[GGA-PBE] ordered CuIn0.5Al0.5O2 in P-3m1, -1.5% [0001] uniaxial strain: computed band gap = 0.70 eV
[GGA-PBEsol] BeSeO4 in I-4, fixed BeSO4 cell (remark: without LO-TO splitting): highest zone-center phonon = 867 cm-1
[HSE06@PBE] In6TeSSe4, 2D sheet, +0.8% in-plane uniaxial strain perpendicular to the shortest lattice vector (remark: doubtful): electron affinity = 4.13 eV
[GGA-PBE] Co2WCrO8 in P2: formation energy = -1.57 eV/atom
[r²SCAN] ordered ZnSn0.5Si0.5O3 in R3: density = 6.121 g/cm³, mean distance to the nearest neighbour = 1.869 Å, lattice constant a = 5.061 Å, lattice constant c = 13.71 Å, mean distance from the Zn site to its 6 nearest neighbours = 2.159 Å
[WC] Mn4FeNiB4 in C2/m (remark: doubtful: it includes the strain energy of another functional's geometry): formation energy = -0.34 eV/atom
[r²SCAN] ordered Ba0.5Ca0.5TiO3 in Fm-3m: computed band gap = 2.39 eV
[GGA-PBEsol] K5CuSb2 in R-3m (remark: without LO-TO splitting): highest zone-center phonon = 245 cm-1
[r²SCAN] Au4AgIn2Sn in Pmm2, -2.25% [100] uniaxial strain: density of states within about 0.2 eV of the Fermi level = 0.314 states/eV per atom, energy relative to the unstrained cell = 1.185 meV/atom, uniaxial stress, positive in tension = -0.666 GPa
[GGA-PBE] BAlAs2 in P-4m2: elastic constant C33 = 178.7 GPa, elastic constant C44 = 72.23 GPa
[PBE+D3(BJ)] HfPtSe4 in C2/m, +3.6% biaxial strain parallel to (100): longest distance from Se to its first shell of neighbours = 2.694 Å, strain normal to the (100) plane = -3.757 %
[GGA-PBE] Ta2NbCo9 in P-3m1, +2% biaxial strain parallel to (10-10): volume = 12.3 Å³/atom